Q: What does HSE06 give for La3Ni2C6 [#139]?
A: The electronic density of states near the Fermi level (within about 0.4 eV) is 0.474 states/eV per atom.

Q: What does PBEsol give for Ti3B2O [#71]?
A: The electronic density of states near the Fermi level (within about 0.4 eV) is 0.256 states/eV per atom and the ΔE vs. C2/m order is -21.83 meV/atom.

Task: estimate the HSE06+D3 result for Ag2TeI6 [#148].
Answer: elastic constant C33 10.73 GPa, elastic constant C44 3.18 GPa and isotropic Poisson ratio (VRH) 0.295

Task: estimate the PBEsol result for CsICl6 [#148].
Answer: V/N 30.1 Å³/atom

Task: estimate the HSE06 result for MoCoPt2 [Pmm2] (spins up-down-up-down).
Answer: magnetic moment 0.00 μB/atom

Q: What does PBE0-1/3 give for BaLaNiSbO6 [#8] (external pressure of 8 GPa)?
A: The largest atomic spin magnetic moment is 1.763 Bohr magnetons.

Q: What does HSE06 give for MgMn3Se2Te2 [#156]?
A: The largest atomic spin magnetic moment is 4.565 Bohr magnetons.

Q: What does r2SCAN0 give for Ag2Al2S2TeSe [#1] (ordered, space group P1, 50% unlike pairs)?
A: The calculated band gap is 1.40 eV.

Task: estimate the rSCAN result for NbPt2 [#227] (remark: doubtful: it includes the strain energy of another functional's geometry).
Answer: formation enthalpy -0.30 eV per atom

Task: estimate the r2SCAN+SOC result for MnRh2In [#123] ((001)-plane biaxial strain: -2%).
Answer: magnetic moment 1.15 μB/atom

Task: estimate the r2SCAN+SOC result for Fe2CoNi [#123] (at the lattice parameters of Fe2NiPt).
Answer: magnetic moment 2.05 μB/atom

Task: estimate the PET-OMat-S (machine-learned potential) result for Ag2Sn5 [#12] (remark: doubtful).
Answer: formation enthalpy 0.05 eV per atom

Q: What does HSE06 give for ordered Ta0.3Nb0.7 [#12] (+1% equibiaxial strain in (010), other strain components zero)?
A: The calculated band gap is 0.00 eV.

Task: estimate the PBEsol result for Ti5CrMn6 [Immm] (at 2.5 GPa).
Answer: V/N 12.2 Å³/atom

Q: What does SevenNet-l3i5+D3(BJ) (machine-learned potential) give for C4F6 [#166]?
A: The lowest q = 0 optical phonon frequency ν_opt (minus sign if imaginary) is -48.21 1/cm.

Task: estimate the HSE06 result for Ti4InSnC2 [#187].
Answer: electronic density of states near the Fermi level (within about 0.2 eV) 0.284 states/eV per atom, Hill shear modulus 111.0 GPa, Young's modulus (Voigt–Reuss–Hill average) 266.4 GPa, elastic constant C11 311.5 GPa, elastic constant C12 84.84 GPa and elastic constant C13 64.12 GPa

Q: What does PET-OMAD-S (machine-learned potential) give for AgAlSiTe4 [I-4] (+2.4% uniaxial strain along [001], other dimensions held)?
A: The strain energy is 2.872 meV/atom and the uniaxial stress (+ tensile, − compressive) is 1.242 GPa.

Q: What does SevenNet-l3i5 (machine-learned potential) give for Sr3In2Cu2O5Se2 [I4/mmm]?
A: The formation enthalpy is -1.65 eV per atom.

Task: estimate the PBEsol result for La3Pt7Pd2 [R-3m].
Answer: elastic constant C33 263.1 GPa, elastic constant C44 48.15 GPa, isotropic Poisson ratio (VRH) 0.344, polycrystalline longitudinal sound velocity 4.123 km/s, vt (polycrystal) 2.011 km/s and elastic-constant Debye temperature TD 253.0 K

Q: What does LDA give for Cu2HgGeTe4 [#40]?
A: The electronic density of states near the Fermi level (within about 0.4 eV) is 0.408 states/eV per atom.

Q: What does PBEsol give for Ca2CrTaO6 [#12]?
A: The electron effective mass is 0.70 mₑ.

Q: What does GLLB-SC give for LiCu2AgZrSe4 [#111]?
A: The calculated band gap is 2.59 eV.

Q: What does HSE06 give for Lu4P3Bi [#221]?
A: The formation enthalpy is -1.41 eV per atom.

Task: estimate the r2SCAN result for Nb2Co4Pt3 [#164] (remark: doubtful).
Answer: μ_orb of the most magnetic element 0.054 Bohr magnetons